First-principles data

When trigonal HgMg2S2Te in P3m1 (-0.5% uniaxial strain along [0001]) is calculated with DFT (LDA), the energy relative to the unstrained cell is 0.104 meV/atom and the uniaxial stress, positive in tension is -0.262 GPa.
We ran r²SCAN+D3(BJ) on monoclinic C5H4N2O2 in P2_1/m (-2% uniaxial strain along [010]) and found that its energy relative to the unstrained cell is 0.308 meV/atom and its uniaxial stress, positive in tension is -0.532 GPa.